{"compound": "NEt3 adsorbed on dried amorphous SiO2, with strained, exposed Si and 1.4 free OH per nm²", "system": "undissociated, 0.69 molecules/nm²", "method": "HSE06-D3//r2SCAN+rVV10", "remark": "the same calculation in r2SCAN+rVV10 missed its lab check; one small patch, and a learned potential made the glass; the surface is metastable, as it has a lower form", "electronic adsorption energy ΔE_ads, exothermic negative [eV]": -1.77}